First-principles data

With hybrid DFT (HSE06), we obtain for trigonal CdTa2O6 in P-31m a formation energy from the elements of -2.56 eV atom⁻¹.

With DFT (r2SCAN), we obtain for Zn8In2O11 in Immm a formation energy from the elements of -1.60 eV atom⁻¹.

With DFT (r2SCAN), we obtain for triclinic CaLu14W8TcO48 in P1 a formation energy from the elements of -3.16 eV atom⁻¹.

With hybrid DFT (HSE06), we obtain for Sn(SO4)2 in P21/c a formation energy from the elements of -1.36 eV atom⁻¹. In the lab, Sn(SO4)2 (phase not stated) shows a formation enthalpy of -393.4 kcal/mol (single crystal, 298 K).

Calculations on orthorhombic Ta9Si2B9 in Cmmm with DFT (r2SCAN) yield a formation energy from the elements of -0.73 eV atom⁻¹.

With r²SCAN+rVV10, we obtain for hexagonal HgMo2Te4 in P-6m2 a formation energy from the elements of -0.24 eV atom⁻¹.

Calculations on tetragonal ordered CuIn0.5Ga0.5S2 in I-4 with r²SCAN+rVV10 yield a formation energy from the elements of -0.67 eV atom⁻¹.

Calculations on cubic Na2Sn2W3O12 in I213 with DFT (r2SCAN) yield a formation energy from the elements of -2.09 eV atom⁻¹.

Calculations on trigonal Hf2TaSe6 in P-31m with r²SCAN+rVV10 yield a formation energy from the elements of -1.30 eV atom⁻¹.

With DFT (r2SCAN), we obtain for TiVB3 in Cmcm a formation energy from the elements of -0.87 eV atom⁻¹.

Calculations on tetragonal YBi3O6 in I-42m with DFT (r2SCAN) yield a formation energy from the elements of -1.93 eV atom⁻¹.

With r²SCAN+rVV10, we obtain for orthorhombic CsAgCdS2 in Cccm a formation energy from the elements of -0.86 eV atom⁻¹.

With r²SCAN+rVV10, we obtain for CdIn39Bi39O in Pm a formation energy from the elements of -0.04 eV atom⁻¹.

With DFT (r2SCAN), we obtain for cubic Ba4Al6O12Te in I-43m a formation energy from the elements of -3.23 eV atom⁻¹.

With r²SCAN+D4, we obtain for monoclinic Ge3AsTe6 in P21/m a formation energy from the elements of 0.04 eV atom⁻¹.

With r²SCAN+rVV10, we obtain for tetragonal ordered HgGe0.5Si0.5As2 in I-4 a formation energy from the elements of -0.01 eV atom⁻¹.